Computed values

At the r2SCAN level, LaAu2Zn3 in P6/mmm (on the lattice of LaRh2Zn3) shows a ρ(300 K) of 26.2 μΩ cm. At the PBEsol level, TaW2Nb2 in I4/mmm shows a ρ(300 K) of 8.4 μΩ cm.